Calculated properties

Q: What does GGA-PBE give for Ni9Pt2Fe [P4/mmm, No. 123] (+2% strain applied along the [001] axis)?
A: The atomic volume is 11.9 Å3/atom.

Q: What does GFN1-xTB (tight binding) give for MoW3S3Se5 [P3m1, No. 156] (under biaxial strain of -2.4% in the (0001) plane)?
A: The electron effective mass m* is 0.82 m0.

Task: estimate the GGA-PBE result for Ti3MgSr4O10 [I-4m2, No. 119].
Answer: density of states N(E) averaged over approximately E_F ± 0.4 eV 0.293 states/eV per atom

Task: estimate the GGA-PBE result for PtPdGeSi [Pm, No. 6] (under biaxial strain of -1.5% in the (100) plane).
Answer: atomic volume 15.8 Å3/atom

Task: estimate the LDA result for Mo2W2Se7Te [Pm, No. 6] (+2% biaxial strain in (001), no Poisson relaxation).
Answer: calculated smallest direct gap 0.918 eV

Q: What does LDA give for TiSTe [P-6m2, No. 187]?
A: The density of states N(E) averaged over approximately E_F ± 0.2 eV is 0.827 states/eV per atom and the largest atomic spin magnetic moment is 0.000 μ_B.

Task: estimate the GGA-PBE result for Cd5S4Se [R3m, No. 160].
Answer: atomic volume 26.7 Å3/atom

Task: estimate the GGA-PBE result for Hg4S3Te [I-42m, No. 121].
Answer: atomic volume 29.8 Å3/atom

Task: estimate the PET-MAD-S 1.6 (machine-learned potential) result for TlGaAlSb3 [P3m1].
Answer: elastic stiffness coefficient c44 19.08 GPa

Q: What does MEAM (force field) give for Co4Fe3 [R-3m, No. 166] (remark: without LO-TO splitting)?
A: The highest Γ-point phonon frequency is 473 cm⁻¹.

Task: estimate the SCAN result for AlAuCu2 [F-43m, No. 216].
Answer: atomic volume 13.5 Å3/atom

Q: What does GGA-PBE give for Al2GaInP4 [P-42m, No. 111]?
A: The ΔH_f is -0.46 eV/atom.

Task: estimate the PET-MAD-S 1.6+D3(BJ) (machine-learned potential) result for Ru4Ge3Sn [R3, No. 146].
Answer: isotropic shear modulus μ (Hill approximation) 70.87 GPa, polycrystalline Young's modulus (Hill) 184.7 GPa, elastic stiffness coefficient c11 256.5 GPa, elastic stiffness coefficient c12 110.6 GPa, elastic stiffness coefficient c13 102.0 GPa and elastic stiffness coefficient c33 262.3 GPa

Q: What does r²SCAN+D3(BJ)-ATM give for SnGeSi2O8 [Pm, No. 6] (under biaxial strain of -1.5% in the (001) plane)?
A: The electron effective mass m* is 0.39 m0.

Q: What does GGA-PBE give for ZrHfO4 [Pc, No. 7]?
A: The ΔH_f is -3.51 eV/atom.

Q: What does PBE+D3(BJ) give for Re2S3Se [P3m1, No. 156]?
A: The ΔH_f is -0.31 eV/atom.